First-principles data

Cr2Fe5 in I4/mmm, tetragonal; r²SCAN; E_form: 0.08 eV per atom
Ti3WC4 in R-3m; r²SCAN; electric field gradient V_zz at W: -11.1 ×10²¹ V/m²; EFG asymmetry parameter η at the W site: 0.00